{"formula": "rock-salt FK", "case": "(111) in-plane biaxial strain of +3.6%", "xc": "GGA-PBE", "wavenumber of the lowest-lying optical phonon at the Brillouin zone centre (negative if imaginary) [cm^-1]": 146.0, "orientationally averaged electronic relative permittivity ε_r,∞": 1.933, "directionally averaged long-wavelength refractive index": 1.390, "Δn (n_e − n_o)": -0.007, "experiment": "unstrained FK (Fm-3m): electronic permittivity = 1.85; unstrained FK (rock-salt, Fm-3m): refractive index = 1.362 (at 589 nm, natural crystals)"}
{"formula": "tetragonal As2Cu4LiP", "sg": "No. 123", "xc": "PET-OMAD-S (machine-learned potential)", "cell volume per atom [Å3/atom]": 18.7}
{"formula": "Ru", "case": "(0001) in-plane biaxial strain of -0.5%", "xc": "EAM (force field)", "E_strain [meV per atom]": 1.458, "⟨σ_∥⟩ (tension positive) [GPa]": -3.588}
{"formula": "filled skutterudite Fe4LaP12", "xc": "GGA-PBE", "theoretical band gap E_g [eV]": 0.00, "experiment": "band gap = 0 eV (Fe4LaP12 type, a metal, no gap)"}
{"formula": "trigonal BInP2", "sg": "No. 164", "case": "same cell size and shape as ScBP2", "xc": "r²SCAN", "average nearest-neighbor distance [Å]": 2.243, "mean In-site bond distance (CN = 6) [Å]": 2.622}
{"formula": "GaInNAs", "sg": "P3m1", "xc": "GGA-PBEsol", "mass density [g/cc]": 6.022, "average nearest-neighbor distance [Å]": 2.131, "lattice parameter along the a axis [Å]": 3.752, "unit-cell parameter c [Å]": 6.186, "mean In-site bond distance (CN = 3) [Å]": 2.249}
{"formula": "trigonal Ge2SbScTe5", "sg": "No. 156", "case": "at a pressure of 2 GPa", "xc": "LDA", "cell volume per atom [Å3/atom]": 26.8}
{"formula": "hexagonal BaGe2NaZn2", "sg": "No. 187", "xc": "MACE-MPA-0 (machine-learned potential)", "remark": "doubtful: it relaxed to a cell whose proportions differ from the given one's by over 8%; without LO-TO splitting", "top zone-centre optical mode [cm^-1]": 188}
{"formula": "YMo4N5", "sg": "P4/mmm", "xc": "PET-OMAD-S (machine-learned potential)", "cell volume per atom [Å3/atom]": 17.7}
{"formula": "orthorhombic ordered W0.5Mo0.5O2", "sg": "No. 30", "xc": "LDA", "remark": "doubtful: it includes the strain energy of another functional's geometry", "ΔH_f [eV/atom]": -2.31}
{"formula": "NbMoN2", "sg": "P-6", "case": "on the lattice of HfMoN2", "xc": "PW91", "theoretical band gap E_g [eV]": 0.00}
{"formula": "Ru3Ni", "sg": "Cmc21", "case": "-3% uniaxial strain along [001]", "xc": "PET-OMat-S (machine-learned potential)", "cell volume per atom [Å3/atom]": 12.9}
{"formula": "zinc-blende GaP", "sg": "F-43m", "xc": "LDA", "conduction-band effective mass [m₀]": 0.31, "experiment": "electron mass = 0.25 m_e (n-type, cyclotron mass, B along [100], pulsed-field cyclotron resonance)"}
{"formula": "alpha-Ga4GeO8", "case": "shear strain of +4.5% between the [010] and [001] directions", "xc": "PET-OMat-S+D3(BJ) (machine-learned potential)", "E_strain [meV per atom]": 5.887, "shear stress τ [GPa]": 3.732}
{"formula": "orthorhombic Ge2HfNi", "sg": "No. 26", "case": "(001) in-plane biaxial strain of +0.5%", "xc": "RPBE", "average DOS within approximately ±0.2 eV of the Fermi level [states/eV per atom]": 0.557}
{"formula": "monoclinic Ca2Ge3H2Zn", "sg": "No. 6", "case": "(100) in-plane biaxial strain of +0.8%", "xc": "GGA-PBE", "cell volume per atom [Å3/atom]": 18.1}